Simulation summary

DFT (r2SCAN) run on W2Mo2Ni in P1, +0.75% biaxial strain in the (001) plane finished: density of states within about 0.2 eV of the Fermi level = 0.935 states/eV per atom, energy relative to the unstrained cell = 1.313 meV/atom, mean in-plane stress, positive in tension = 2.145 GPa
PET-OMat-S (machine-learned potential) run on BeAg2SiTe3S in P1, No. 1 finished: volume = 26.1 Å³ per atom
DFT (r2SCAN) run on TiCr2AlC2 in P63/mmc finished: volume = 11.3 Å³ per atom
PET-OMat-S (machine-learned potential) run on CoCu2In3 in P-3m1 finished: formation energy = 0.14 eV per atom